Computed values

We ran DFT (PBEsol) on SrTaNO₂ (space group Ima2) and found that its formation energy per atom is -2.50 eV/atom. When Cu₂HgBr₂I₂ (space group P1) is calculated with DFT (PBEsol), the formation energy per atom is -0.42 eV/atom. When ordered CdS₀.₂Te₀.₈ (space group I-4m2) is calculated with r2SCAN meta-GGA, the formation energy per atom is -0.60 eV/atom. We ran rev-vdW-DF2 on La₃In₂ (space group Immm) (remark: doubtful: it includes the strain energy of another functional's geometry) and found that its formation energy per atom is -0.43 eV/atom. When Mg₆SnS₈ (space group Fm-3m) is calculated with DFT (PBEsol), the formation energy per atom is -1.29 eV/atom. When Mn4Pd4BiSb3 (space group P-43m) is calculated with HSE06 hybrid DFT, the formation energy per atom is -0.60 eV/atom. When V2Ru (space group P-3m1) is calculated with DFT-LDA, the formation energy per atom is -0.30 eV/atom. We ran DFT-LDA on CsKScBiTe₄ (space group P2/m) and found that its formation energy per atom is -1.00 eV/atom. When MgZn4Se3Te2 (space group Cm) is calculated with r2SCAN+D3(BJ) (remark: doubtful: it includes the strain energy of another functional's geometry), the formation energy per atom is -0.80 eV/atom. When CoPdAg₂In (space group P3m1) is calculated with AM05 (remark: doubtful: it includes the strain energy of another functional's geometry), the formation energy per atom is 0.21 eV/atom. When Mg₃CuAl₃Si₂ (space group P-62m) is calculated with HSE06 hybrid DFT (remark: doubtful: it includes the strain energy of another functional's geometry), the formation energy per atom is -0.13 eV/atom. When B₄Al₃NP₆ (space group R3m) is calculated with DFT (PBEsol), the formation energy per atom is -0.36 eV/atom.